{"formula": "monoclinic LiSbS2", "sg": "#15", "case": "+0.8% [010] uniaxial strain", "xc": "LDA", "remark": "doubtful", "cell volume per atom [A^3/atom]": 19.3}
{"formula": "orthorhombic In3GaPAs3", "sg": "#25", "case": "-1% (001) biaxial strain", "xc": "PET-OMAD-S (machine-learned potential)", "cell volume per atom [A^3/atom]": 25.9}
{"formula": "orthorhombic HfZrTi2S8", "sg": "#21", "xc": "r2SCAN", "mass per unit volume [g cm⁻³]": 3.900, "average distance from each atom to its closest neighbor [Å]": 2.440, "unit-cell parameter a [Å]": 7.006, "lattice parameter b [Å]": 10.79, "c lattice constant [Å]": 7.006, "average S-site bond length (3 nearest neighbors) [Å]": 2.478}
{"formula": "trigonal Ti3CN2", "sg": "#164", "xc": "CHGNet 0.3.0 (machine-learned potential)", "remark": "without LO-TO splitting", "ω_max(Γ) [cm^-1]": 564}
{"formula": "In2S3", "case": "nanosheet", "xc": "PBE", "VBM depth below vacuum [eV]": 6.87}
{"formula": "tetragonal Fe4RhCo3", "sg": "#123", "case": "-3.6% (001) biaxial strain", "xc": "MACE-MPA-0 (machine-learned potential)", "strain-induced change in total energy [meV/atom]": 20.93, "average in-plane stress (tensile positive) [GPa]": -6.371}
{"formula": "trigonal ZrNb3C2N2", "sg": "#164", "case": "P-3m1 site ordering, fraction of unlike pairs = 12%", "xc": "r2SCAN", "cell volume per atom [A^3/atom]": 11.3}
{"formula": "tetragonal Sr2RuSnO6", "sg": "#87", "case": "-0.8% (001) biaxial strain", "xc": "MACE-MPA-0 (machine-learned potential)", "cell volume per atom [A^3/atom]": 13.1}
{"formula": "tetragonal Ti2ZrC3", "sg": "#139", "xc": "PBEsol", "mass per unit volume [g cm⁻³]": 5.634, "average distance from each atom to its closest neighbor [Å]": 2.137, "unit-cell parameter a [Å]": 3.148, "c lattice constant [Å]": 13.26, "average Zr-site bond length (6 nearest neighbors) [Å]": 2.245}
{"formula": "monoclinic YScAlInN4", "sg": "#8", "case": "+2.4% [001] uniaxial strain", "xc": "PBE", "remark": "doubtful", "harmonic mean of the directional hole effective masses [m0]": 0.484}
{"formula": "monoclinic InAl5N6", "sg": "#8", "case": "+2.4% (100) biaxial strain", "xc": "revTPSS", "strain-induced change in total energy [meV/atom]": 13.04, "average in-plane stress (tensile positive) [GPa]": 7.684}
{"formula": "tetragonal W3MoO12", "sg": "#75", "case": "+2% [001] uniaxial strain", "xc": "PBE", "cell volume per atom [A^3/atom]": 14.0}